First-principles data

formula & space group & method & density of states within about 0.4 eV of the Fermi energy [states/eV per atom] \\
\hline
ordered Ta0.75Nb0.25C & Pmmm, #47 & r2SCAN meta-GGA & 0.302 \\